1. Pd_6 on single-layer MoSe2, lowest-energy isomer identified, without surface reaction: DFT (PBEsol) (remark: the same calculation in r2SCAN+rVV10 missed its lab check) E_b/n relative to isolated adatoms (positive = attractive) 0.31 eV, detachment energy of one atom to an isolated adatom 0.43 eV, energy per atom relative to the bulk metal 1.54 eV, E_b = (E_slab + n E_atom − E_cluster/slab)/n 2.90 eV, fragmentation energy into adsorbed clusters of 4 and 2 atoms 0.82 eV, fragmentation energy into adsorbed clusters of 3 and 3 atoms 0.92 eV
2. Ni ad-cluster of 6 atoms on Ir(111), lowest-energy isomer identified, without surface reaction: RPBE (remark: the same calculation in r2SCAN+rVV10 missed its lab check) E_b/n relative to isolated adatoms (positive = attractive) 0.29 eV, detachment energy of one atom to an isolated adatom 0.38 eV, energy per atom relative to the bulk metal 0.33 eV, E_b = (E_slab + n E_atom − E_cluster/slab)/n 3.80 eV, fragmentation energy into adsorbed clusters of 4 and 2 atoms 0.85 eV, fragmentation energy into adsorbed clusters of 3 and 3 atoms 0.64 eV
3. Pd_2 cluster on the clean RuAl(110) surface, lowest-energy isomer identified, without surface reaction: DFT (PBEsol) (remark: the same calculation in r2SCAN+rVV10 missed its lab check) E_b/n relative to isolated adatoms (positive = attractive) 0.04 eV, detachment energy of one atom to an isolated adatom 0.08 eV, energy per atom relative to the bulk metal 0.11 eV, E_b = (E_slab + n E_atom − E_cluster/slab)/n 4.34 eV
4. In_3 cluster on the clean TiC(100) surface, lowest-energy isomer identified, without surface reaction: RPBE (remark: the same calculation in r2SCAN+rVV10 missed its lab check) E_b/n relative to isolated adatoms (positive = attractive) 0.13 eV, detachment energy of one atom to an isolated adatom 0.41 eV, E_b = (E_slab + n E_atom − E_cluster/slab)/n 1.77 eV
5. Sb4 adsorbed on clean wurtzite ZnO(10-10), lowest-energy isomer identified, without surface reaction: DFT (PBEsol) (remark: the same calculation in r2SCAN+rVV10 missed its lab check; the flat form isn't level) E_b/n relative to isolated adatoms (positive = attractive) 1.12 eV, detachment energy of one atom to an isolated adatom 1.55 eV, E_b = (E_slab + n E_atom − E_cluster/slab)/n 2.96 eV, fragmentation energy into adsorbed clusters of 2 and 2 atoms 0.70 eV